DFT results

r²SCAN+rVV10 with HSE06 band edges run on Cu2HgSiTe3Se in #8, missing Te atom (v_Te), 2a (0.64, 0, 0.21), allowed μ_i giving the lowest defect ΔH_f (remark: further charges may be stable) finished: E_form (E_F at midgap) = 1.71 eV
r²SCAN+rVV10 with HSE06 band edges run on Sr2ZnBiP in P21/m, Bi vacancy, in the growth that favours it most finished: E_form (E_F at midgap) = 2.57 eV
r²SCAN with HSE06 band edges run on Mg2SnGeP4 in #82, missing P atom (v_P), in the growth regime where the defect forms most readily finished: E_form (E_F at midgap) = 2.02 eV
r²SCAN with HSE06 band edges run on YZnPO in R-3m, V on Zn's site, in the growth that favours it most finished: E_form (E_F at midgap) = 1.23 eV
r²SCAN with HSE06 band edges run on scheelite-type lanthanum arsenate, substitutional F impurity at the O site (F_O), in the growth regime where the defect forms most readily finished: E_form (E_F at midgap) = 1.23 eV
r²SCAN with HSE06 band edges run on ordered Ge0.25Si0.75O2 in #154, substitutional P impurity at the Si site (P_Si), 3a: 0.73, 0, 2/3, at the allowed chemical potentials giving the lowest defect E_f finished: E_form (E_F at midgap) = -0.03 eV
r²SCAN with HSE06 band edges run on Cu2CdSnSe2S2 in #42, substitutional Li impurity at the Cd site (Li_Cd), in the growth regime where the defect forms most readily finished: E_form (E_F at midgap) = 0.24 eV
r²SCAN with HSE06 band edges run on CuPt-ordered Ga0.5Al0.5As, substitutional Si impurity at the Al site (Si_Al), in the growth regime where the defect forms most readily finished: E_form (E_F at midgap) = 0.33 eV
r²SCAN+rVV10 with HSE06 band edges run on Mg3Te2Se in #9, substitutional Li impurity at the Mg site (Li_Mg), 4a (0, 0.07, 0), allowed μ_i giving the lowest defect ΔH_f (remark: further charges may be stable) finished: E_form (E_F at midgap) = 0.30 eV
r²SCAN with HSE06 band edges run on 3R-copper scandium oxide, erbium incorporated on the copper sublattice, growth conditions most conducive to defect formation finished: E_form (E_F at midgap) = 4.76 eV
r²SCAN+rVV10 with HSE06 band edges run on Cu2ZrTe3 in #12, substitutional Nb impurity at the Zr site (Nb_Zr), in the growth regime where the defect forms most readily finished: E_form (E_F at midgap) = 0.67 eV
r²SCAN with HSE06 band edges run on SrLa2S2F4 in I4/mmm, Zr on La's site, in the growth that favours it most (remark: further charges may be stable) finished: E_form (E_F at midgap) = 0.13 eV
r²SCAN with HSE06 band edges run on Cs3LiTi7O16 in #1, substitutional F impurity at the O site (F_O), 1a (0.15, 0.44, 0.23), allowed μ_i giving the lowest defect ΔH_f (remark: further charges may be stable; Its formation energy is below zero at every Fermi level, so either the crystal takes up this defect in bulk, or a competing phase that would limit it isn't listed) finished: E_form (E_F at midgap) = -1.57 eV
r²SCAN+rVV10 with HSE06 band edges run on bismuth iodide in #162, substitutional Zr impurity at the Bi site (Zr_Bi), in equilibrium with the competing phases the host would decompose into finished: E_form (E_F at midgap) = -0.03 eV
r²SCAN+rVV10 with HSE06 band edges run on MgHgZn2Se4 in #121, missing Se atom (v_Se), in the growth regime where the defect forms most readily finished: E_form (E_F at midgap) = 1.85 eV
r²SCAN+rVV10 with HSE06 band edges run on Ag2CdSnSe2S2 in #42, substitutional F impurity at the Se site (F_Se), in the growth regime where the defect forms most readily (remark: further charges may be stable) finished: E_form (E_F at midgap) = 1.08 eV